Simulation summary

Crystal  Symmetry  Case  Theory  Remark  Result
ordered LaTe0.75S0.25  R-3m, No. 166  (11-20) slab, 6.5 Å thick film  r²SCAN  -  N(E) within ~0.2 eV of EF 0.581 states/eV per atom
CoCu2Al4  Cm  (010) surface, 6.9 Å film  PBEsol  -  N(E) within ~0.2 eV of EF 0.570 states/eV per atom
Cr2Mn  -  (0001) thin film, parent-cubic {111} orientation, thickness of about 12 Å, with replacement of the outermost chromium by vanadium  r²SCAN  -  N(E) within ~0.2 eV of EF 0.994 states/eV per atom
Y3Si  Pnma, No. 62  (010) slab, 4.5 Å thick film  PBEsol  -  N(E) within ~0.2 eV of EF 1.692 states/eV per atom
Ir2CoZn  I-4m2  (100) surface, 3.7 Å film  PBEsol+SOC  -  N(E) within ~0.2 eV of EF 0.949 states/eV per atom; largest atomic spin magnetic moment 1.316 μ_B; largest absolute orbital contribution to an atom's magnetic moment 0.089 μ_B
EuOBr  P4/nmm  -  v2-sregTM  -  N(E) within ~0.2 eV of EF 1.083 states/eV per atom; spin polarization near the Fermi level 99.99 %; largest atomic spin magnetic moment 5.975 μ_B
Sc3HfC2Sb2  P3m1, No. 156  (11-20) slab, 6.7 Å thick film  PBEsol  -  N(E) within ~0.2 eV of EF 0.416 states/eV per atom
Ta2Nb2CN3  P-3m1, No. 164  -  HSE06  -  N(E) within ~0.2 eV of EF 0.302 states/eV per atom
FeCoPt  Imm2  (100) surface, 6.6 Å film  PBEsol  -  N(E) within ~0.2 eV of EF 1.086 states/eV per atom; spin polarization near the Fermi level -54.03 %; largest atomic spin magnetic moment 2.983 μ_B
AgZnGa  I4mm, No. 107  -  HSE06  -  N(E) within ~0.2 eV of EF 0.212 states/eV per atom; ⟨vF⟩ 13.46 10⁵ m/s
Sc2FeCo3  -  (10-10) thin film, slab thickness of about 8 Å, indexed in the ordered cell, Sc atoms nearest the surface replaced with Zr  PBEsol  -  N(E) within ~0.2 eV of EF 1.253 states/eV per atom; spin polarization near the Fermi level -39.63 %; largest atomic spin magnetic moment 1.958 μ_B
Ca3FeN3  Cmcm, No. 63  (001) slab, 12.4 Å thick film  vdW-DF-cx  -  N(E) within ~0.2 eV of EF 0.402 states/eV per atom; spin polarization near the Fermi level 8.41 %; largest atomic spin magnetic moment 1.668 μ_B
ruthenium monoboride  P-6m2, No. 187  (11-20) slab, 8.5 Å thick film  r2SCAN+SOC  -  N(E) within ~0.2 eV of EF 0.416 states/eV per atom
Au2GaTe3  Cc  (010) surface, 6.6 Å film  HSE06  -  N(E) within ~0.2 eV of EF 0.352 states/eV per atom
ZrNb2Mo  P4/mmm, No. 123  (110) slab, 6.8 Å thick film  r²SCAN  -  N(E) within ~0.2 eV of EF 1.181 states/eV per atom
Sc5RuPd4  P4/mmm  (110) surface, 4.6 Å film  BEEF-vdW  -  N(E) within ~0.2 eV of EF 0.735 states/eV per atom
RhPd  -  (0001) thin film, thickness ≈ 9 Å, indexed as {0001} in the underlying hexagonal cell, Au substituted for the outermost Pd  PBEsol  -  N(E) within ~0.2 eV of EF 1.213 states/eV per atom
Ca2Ni2Ge  -  (100) thin film, approximately 9 Å thick, indexed in the unit cell of the ordered structure  r²SCAN  doubtful  N(E) within ~0.2 eV of EF 0.577 states/eV per atom
MoTe2  P21/m  sheet, 1 layer  r2SCAN+D3(BJ)  doubtful: the average over energy may be far from the value at the Fermi level itself, and can even change the other way  N(E) within ~0.2 eV of EF 0.171 states/eV per atom
NbV6Mo2  -  (001) thin film, approximately 9 Å thick, indexed in the unit cell of the ordered structure  PBEsol  -  N(E) within ~0.2 eV of EF 1.382 states/eV per atom
Sr2AgZn  Amm2, No. 38  (010) slab, 6.8 Å thick film  r²SCAN  -  N(E) within ~0.2 eV of EF 0.772 states/eV per atom
SrInP  P4/nmm, No. 129  -  TASK  -  N(E) within ~0.2 eV of EF 0.171 states/eV per atom
ZrNb2MoN4  P3m1, No. 156  -  optPBE-vdW  -  N(E) within ~0.2 eV of EF 0.416 states/eV per atom
Zr5In3  -  (110) thin film, approximately 8 Å in thickness, {101}-oriented in the parent tetragonal frame, gallium in place of the outermost indium  HSE06  -  N(E) within ~0.2 eV of EF 0.943 states/eV per atom
Co5Pd  P-3m1, No. 164  (10-10) slab, 13.1 Å thick film  HSE06  doubtful: the cells may be in different spin or electronic states, so their differences needn't come from the stated change  N(E) within ~0.2 eV of EF 0.200 states/eV per atom; spin polarization near the Fermi level -1.17 %; largest atomic spin magnetic moment 2.405 μ_B
ZrNi2Si2  P4/nmm, No. 129  (100) slab, 3.8 Å thick film  HSE06  -  N(E) within ~0.2 eV of EF 0.316 states/eV per atom
Pt5Zn  P4/mmm, No. 123  -  r2SCAN+SOC  -  N(E) within ~0.2 eV of EF 1.095 states/eV per atom
Au4Si  -  (110) thin film, thickness: approx. 8 Å  LDA  doubtful  N(E) within ~0.2 eV of EF 0.208 states/eV per atom
Ni4Cu3  I4/mmm, No. 139  (100) slab, 6.2 Å thick film  HSE06  -  N(E) within ~0.2 eV of EF 0.254 states/eV per atom; spin polarization near the Fermi level -12.61 %; largest atomic spin magnetic moment 1.104 μ_B
In2Te  Cmcm, No. 63  (010) slab, 6.5 Å thick film  PBEsol  -  N(E) within ~0.2 eV of EF 0.357 states/eV per atom
MgHf4In5  P4/mmm  -  HSE06  -  N(E) within ~0.2 eV of EF 0.397 states/eV per atom
ZrAu  P4/nmm, No. 129  (110) slab, 12.4 Å thick film  PBEsol  -  N(E) within ~0.2 eV of EF 0.713 states/eV per atom